Compound, Space group, Functional, Result
SrPt, Cmcm, r2SCAN, reflectance at 450 nm 45 %; reflectance at 550 nm 40 %; reflectance at 633 nm 41 %; reflectance at 650 nm 41 %
CuC₃₂N₈Cl₁₆, C2/m, r2SCAN+rVV10, m_h* (∥ a) 2.8 m₀; hole effective mass along b 3.6 m₀; m_h* (⊥ ab plane) 11 m₀
FeNi₃, Cmmm, r2SCAN, ε_2^inter(3 eV) 16; ε_2^inter(5 eV) 4.9
Fe₂GeO₄, I4₁/a, r2SCAN+U, second-order elastic constant C11 284 GPa; second-order elastic constant C12 130 GPa; second-order elastic constant C13 148 GPa; second-order elastic constant C33 258 GPa; second-order elastic constant C44 64.5 GPa; second-order elastic constant C66 62.1 GPa
PtCuZn₃Sn₂, P6₃/mmc, r2SCAN, NN Zn–Zn separation 2.44 angstrom; NN Cu–Zn separation 2.48 angstrom; NN Pt–Zn separation 2.63 angstrom; NN Cu–Sn separation 2.71 angstrom
Ca₃Ce₂HfN₆, C2/m, r2SCAN, N 2p PDOS per atom integrated over occupied states 4.3; band center ε_2p − E_VBM of occupied N states -1.44 eV
Pd2Se, C2/c, r2SCAN, main component V_zz of the EFG tensor at Se -4.92 ×10²¹ V/m²; (V_xx − V_yy)/V_zz at the Se site 0.06
ZnInGaTeSe3, P1, r2SCAN+rVV10, second-order elastic constant C44 32.3 GPa; second-order elastic constant C55 31.8 GPa; second-order elastic constant C66 28.2 GPa; second-order elastic constant C14 -0.1 GPa; second-order elastic constant C15 -4.4 GPa; second-order elastic constant C16 2.3 GPa
NaTeBr₄, Cccm, r2SCAN+rVV10, cell volume per atom 31.4 A^3/atom
RaPb(SO4)2, Pmc21, r2SCAN, theoretical band gap 5.24 eV
ScNiGa, Pnma, r2SCAN, ε_2^inter(3 eV) 11; ε_2^inter(5 eV) 9.2
C₆H₁₄N₈O₂, C2/c, r2SCAN with spin–orbit coupling, r2SCAN E_g w/ SOC 5.41 eV